r2SCAN+rVV10 with HSE06 band edges run on Xe(111) [Fm-3m] grown on BaMg2Sb2(0001) [P-3m1] finished: barrier height for holes going from the film to the substrate = -4.13 eV, barrier height for electrons going from the substrate to the film = 1.67 eV